{"formula": "natrite (Na2CO3)", "case": "aluminum incorporated on the carbon sublattice (Al_{C}), 1-in-8 replacement", "xc": "DFT (PBEsol)", "net spin magnetic moment per cell [μB]": 0.947, "maximum atom-resolved spin moment [μB]": 0.102}
{"formula": "hexagonal ZnNa6Se4", "sg": "P63mc", "case": "phosphorus incorporated on the selenium sublattice (P_{Se}) (7-fold site), 1-in-16 replacement", "xc": "r²SCAN+D3(BJ)", "net spin magnetic moment per cell [μB]": 1, "maximum atom-resolved spin moment [μB]": 0.312}
{"formula": "trigonal HgCdSTe", "sg": "P3m1", "case": "phosphorus incorporated on the sulfur sublattice (P_{S}) (next to 1 Cd and 3 Hg), 1-in-8 replacement", "xc": "DFT (PBEsol)", "remark": "doubtful: the moment doesn't fit the electron count, so bands are partly filled on this k-mesh", "net spin magnetic moment per cell [μB]": 0.509, "maximum atom-resolved spin moment [μB]": 0.051}
{"formula": "rhombohedral Be2KBO3F2", "sg": "R32", "case": "chlorine incorporated on the oxygen sublattice (Cl_{O}), 1-in-12 replacement", "xc": "DFT (PBE)", "net spin magnetic moment per cell [μB]": 1, "maximum atom-resolved spin moment [μB]": 0.112}
{"formula": "ZnO", "case": "nitrogen incorporated on the oxygen sublattice (N_{O}), 1-in-18 replacement", "xc": "PBE+D4", "net spin magnetic moment per cell [μB]": 0.989, "maximum atom-resolved spin moment [μB]": 0.266}
{"formula": "orthorhombic GaIn2PAs2", "sg": "Imm2", "case": "neutral arsenic vacancy (V_{As}) (next to 2 Ga and 2 In), 30 atoms per supercell", "xc": "HSE03", "remark": "doubtful", "net spin magnetic moment per cell [μB]": 1}
{"formula": "Ga2AlSb3", "sg": "I-4m2", "case": "neutral Al vacancy, under -1% of biaxial strain in the (001) plane, 30-atom cell", "xc": "DFT (LDA)", "remark": "doubtful", "net spin magnetic moment per cell [μB]": 0.000, "maximum atom-resolved spin moment [μB]": 0.000}
{"formula": "trigonal AlGaIn2N4", "sg": "P3m1", "case": "neutral indium vacancy (V_{In}) (site 1 of 2), 32 atoms per supercell", "xc": "DFT (r2SCAN)", "net spin magnetic moment per cell [μB]": 3, "maximum atom-resolved spin moment [μB]": 0.650}
{"formula": "VSe2", "sg": "P-3m1", "case": "Cl substituting for Se, 1 in 18", "xc": "PBE+D3(BJ)", "remark": "doubtful", "net spin magnetic moment per cell [μB]": 0.690}
{"formula": "AlSb", "case": "neutral aluminum vacancy (V_{Al}), 32 atoms per supercell", "xc": "PBE+D3(BJ)", "remark": "doubtful: the moment doesn't fit the electron count, so bands are partly filled on this k-mesh", "net spin magnetic moment per cell [μB]": 1.864, "maximum atom-resolved spin moment [μB]": 0.248}
{"formula": "beta-BeO", "case": "nitrogen incorporated on the oxygen sublattice (N_{O}), 12.5% N substitution", "xc": "DFT (PBEsol)", "net spin magnetic moment per cell [μB]": 1, "maximum atom-resolved spin moment [μB]": 0.497}
{"formula": "willemite-II Si3N4", "case": "carbon incorporated on the nitrogen sublattice (C_{N}), 1-in-16 replacement", "xc": "DFT (PBE)", "net spin magnetic moment per cell [μB]": 1}
{"formula": "PbSb2O6-type CaSb2O6", "sg": "P-31m", "case": "germanium incorporated on the antimony sublattice (Ge_{Sb}), 1-in-16 replacement", "xc": "DFT (PBE)", "net spin magnetic moment per cell [μB]": 1, "maximum atom-resolved spin moment [μB]": 0.117}
{"formula": "graphite (C)", "sg": "P63/mmc", "case": "neutral hydrogen interstitial (H_{i}), 48 atoms per supercell", "xc": "SCC-DFTB+LJ (tight binding)", "remark": "doubtful", "net spin magnetic moment per cell [μB]": 0.455, "maximum atom-resolved spin moment [μB]": 0.069}
{"formula": "monoclinic H2ZnSiO4", "sg": "Pm", "case": "antimony incorporated on the silicon sublattice (Sb_{Si}), 1-in-4 replacement", "xc": "DFT (PBE)", "remark": "doubtful", "net spin magnetic moment per cell [μB]": 0.295, "maximum atom-resolved spin moment [μB]": 0.078}
{"formula": "Mg2CdZnO4", "sg": "P4/mmm", "case": "P substituting for O (next to 2 Cd and 4 Mg), 1 in 16", "xc": "DFT (LDA)", "remark": "doubtful", "net spin magnetic moment per cell [μB]": 0.006, "maximum atom-resolved spin moment [μB]": 0.001}